Simulation summary

Compound; Symmetry; Functional; Exfoliation energy per unit area without the van der Waals term [meV/Å^2]
MnBrCl; C2/m, monoclinic; r²SCAN+rVV10; 1.9